With r2SCAN, we obtain for RhPd<sub>5</sub> in P4/mmm, #123 a 4d-projected local density of states at the Fermi level per eV per rhodium atom of 1.08 and a 4d-projected local density of states at the Fermi level per eV per palladium atom of 1.05.

Calculations on SrAg3Zn2 in Cmcm with r2SCAN yield a 4d-projected local density of states at the Fermi level per eV per strontium atom of 0.65, a 4d-projected local density of states at the Fermi level per eV per silver atom of 0.035 and a 3d-projected local density of states at the Fermi level per eV per zinc atom of 0.007.

With r2SCAN, we obtain for ZnIn<sub>2</sub>Ga<sub>8</sub> in P4/mmm, #123 a 3d-projected local density of states at the Fermi level per eV per zinc atom of 0.016, a 5s-projected local density of states at the Fermi level per eV per indium atom of 0.12, a 5p-projected local density of states at the Fermi level per eV per indium atom of 0.29, a 4s-projected local density of states at the Fermi level per eV per gallium atom of 0.088 and a 4p-projected local density of states at the Fermi level per eV per gallium atom of 0.30.

Calculations on Sc8O3N5 in R-3m with r2SCAN yield a 3d-projected local density of states at the Fermi level per eV per scandium atom of 0.41, a 2p-projected local density of states at the Fermi level per eV per oxygen atom of 0.049 and a 2p-projected local density of states at the Fermi level per eV per nitrogen atom of 0.047.

Calculations on Tl2IrBr2Cl4 in C2/m with r2SCAN+rVV10 yield a 6s-projected local density of states at the Fermi level per eV per thallium atom of 0.12, a 6p-projected local density of states at the Fermi level per eV per thallium atom of 0.055, a 5d-projected local density of states at the Fermi level per eV per iridium atom of 2.70, a 4p-projected local density of states at the Fermi level per eV per bromine atom of 0.43 and a 3p-projected local density of states at the Fermi level per eV per chlorine atom of 0.36.

Calculations on Sc<sub>2</sub>PuS<sub>4</sub> in Cmcm, #63 with r2SCAN yield a 3d-projected local density of states at the Fermi level per eV per scandium atom of 0.21, a 6d-projected local density of states at the Fermi level per eV per plutonium atom of 0.12, a 5f-projected local density of states at the Fermi level per eV per plutonium atom of 2.30 and a 3p-projected local density of states at the Fermi level per eV per sulfur atom of 0.024.

With r2SCAN+rVV10, we obtain for HgTl<sub>2</sub>S in R3m, #160 a 5d-projected local density of states at the Fermi level per eV per mercury atom of 0.001, a 6s-projected local density of states at the Fermi level per eV per thallium atom of 0.022, a 6p-projected local density of states at the Fermi level per eV per thallium atom of 0.11 and a 3p-projected local density of states at the Fermi level per eV per sulfur atom of 0.055.

With r2SCAN, we obtain for Ti<sub>3</sub>Nb<sub>3</sub>Ge<sub>2</sub>Si in P-62m, #189 a 3d-projected local density of states at the Fermi level per eV per titanium atom of 0.88, a 4d-projected local density of states at the Fermi level per eV per niobium atom of 0.58, a 4s-projected local density of states at the Fermi level per eV per germanium atom of 0.004, a 4p-projected local density of states at the Fermi level per eV per germanium atom of 0.053 and a 3p-projected local density of states at the Fermi level per eV per silicon atom of 0.081.